Simulation summary

formula & space group & method & result \\
\hline
Ag2 Ge1 S3 & Cmc2₁, #36 & HSE06 + SOC & undoped carriers of each sign (900 K) 2.1e+15 per cm³ \\
strontium antimonide Sr₂Sb & I4/mmm, #139 & HSE06 + SOC & undoped carriers of each sign (300 K) 1.3e+20 per cm³; undoped carriers of each sign (600 K) 2.3e+20 per cm³; undoped carriers of each sign (900 K) 3.2e+20 per cm³ \\